DFT (LDA) gives the (100) surface of IrAu2Zn5 [I4/mmm] (10.0 Å film) (remark: doubtful: the cells may differ in a second way, such as a distortion that only some of them made, so their differences needn't come from the stated change) a workfunction of 4.22 eV.